First-principles data

With DFT-PBE, we obtain for the (10-11) facet of rhombohedral Bi [R-3m, rhombohedral] (15.1 Å film) a surface energy of 0.30 J m⁻². Experiment gives Bi (phase not stated) a mean surface energy of 0.55 J/m² (523 K, approximate value).
Calculations on the (1 1 0) facet of FeNi$_2$Zn [Pmmm, orthorhombic] (4.1 Å film) with DFT-PBE (remark: doubtful: it includes the strain energy of another functional's geometry) yield a surface energy of 1.94 J m⁻².
With DFT (LDA), we obtain for the (0 0 1) facet of Co$_2$C [Pnnm, orthorhombic] (7.1 Å film) a surface energy of 3.45 J m⁻².
With DFT-r2SCAN, we obtain for the (110) surface of Ni2GeSi [Pmm2] (6.9 Å film) (remark: doubtful: it includes the strain energy of another functional's geometry) a surface energy of 0.92 J m⁻².
With rigid-ion Morse (force field), we obtain for the (0 1 0) facet of ordered Ge$_{0.5}$Sn$_{0.5}$O$_2$ [Cmmm, orthorhombic] (10.0 Å film) a surface energy of 1.95 J m⁻².
With PET-OMat-S (machine-learned potential), we obtain for the (0001) facet of Ni$_3$Sn [P6$_3$/mmc, hexagonal] (6.3 Å film) a surface energy of 1.39 J m⁻².
With DFT-PBE, we obtain for the (1 0 0) facet of MgSiO$_3$ [C2/m, monoclinic] (20.7 Å film) (remark: doubtful: it includes the strain energy of another functional's geometry) a surface energy of 0.86 J m⁻².
With SevenNet-l3i5 (machine-learned potential), we obtain for the (1 0 0) facet of TiVO$_4$ [P-42$_1$m, tetragonal] (9.1 Å film) a surface energy of 0.66 J m⁻².